First-principles data

Hf2CO (110) surface [Fd-3m] | r2SCAN | E_vac − E_F: 3.84 eV
Pd2Pt3Al2 [Ibam], (110) surface | r2SCAN | E_vac − E_F: 4.83 eV
Cu2NiSi [P4/nmm], (102) surface, no spin | r2SCAN | E_vac − E_F: 4.53 eV
VRu2Ir [Cmcm], (110) surface | r2SCAN | E_vac − E_F: 4.93 eV